Calculated properties

Zn$_{0.67}$Mg$_{0.33}$O (wurtzite), Ge content 4.17% of cation sites, compensating cation vacancies 4.17% of cation sites, zero pressure, one Zn$_{28}$Mg$_{16}$Ge$_2$O$_{48}$ SQS by r2SCAN+rVV10 → mean Bader charge of Zn 1.28 e, mean Bader charge of Mg 1.74 e, mean Bader charge of Ge 2.43 e, mean Bader charge of O -1.43 e
cubic zinc-blende ZnS with 50% of the cations substituted by Mg, zero pressure, one Zn$_{24}$Mg$_{24}$S$_{48}$ SQS by r2SCAN+rVV10 → mean Bader charge of Zn 0.97 e, mean Bader charge of Mg 1.67 e, mean Bader charge of S -1.32 e